bare W(110) surface, bis(acetylacetonato)dioxomolybdenum adsorbed on a full inhibitor layer of acetic acid (bound by AcOH → C2H3O2* + ½ H2; 7.4 per nm²), less one molecule per cell,, 1.48 nm² periodic slab model
functional: r2SCAN+rVV10
remark: not checked against measurements
energy change on adsorption of the intact molecule (negative if bound): -0.79 eV

bare TiN(100), tricarbonyl(trimethylenemethane)ruthenium adsorbed on a full inhibitor layer of octylphosphonic acid (bound by OctPO3H2 → PC8H18O3* + ½ H2; 5.0 per nm²), less one molecule per cell,, 1.78 nm² cell
functional: r2SCAN+rVV10
remark: not checked against measurements; its electronic state is in doubt
energy change on adsorption of the intact molecule (negative if bound): -0.55 eV

bare amorphous HfO₂ surface, tricarbonyl(trimethylenemethane)ruthenium adsorbed on a full inhibitor layer of aniline (bound by aniline → C6H6N* + H*; 1.7 per nm²), 1.19 nm² periodic slab model
functional: rev-vdW-DF2//r2SCAN+rVV10
remark: not checked against measurements; one patch of a glass that a learned potential made
energy change on adsorption of the intact molecule (negative if bound): -0.64 eV

bare Ru(0001) surface, tricarbonyl(trimethylenemethane)ruthenium adsorbed on a full inhibitor layer of (3-aminopropyl)triethoxysilane (bound by APTES → SiC9H22NO3* + ½ H2; 1.3 per nm²), 1.57 nm² periodic slab model
functional: rev-vdW-DF2//r2SCAN+rVV10
remark: not checked against measurements; it binds more strongly between the inhibitors
energy change on adsorption of the intact molecule (negative if bound): -0.48 eV

amorphous SiO₂ surface with an OH density of 4.1 nm⁻², tris(tert-butoxy)(hydroxy)silane adsorbed on a full inhibitor layer of (dimethylamino)trimethylsilane (bound by SiMe3(NMe2) + H* → SiC3H9* + C2H7N; 2.8 per nm²), less one molecule per cell,, 1.45 nm² periodic slab model
functional: HSE06-D3(BJ)//r2SCAN+rVV10
remark: not checked against measurements; one patch of a glass that a learned potential made; the slab has a lower form
energy change on adsorption of the intact molecule (negative if bound): -1.00 eV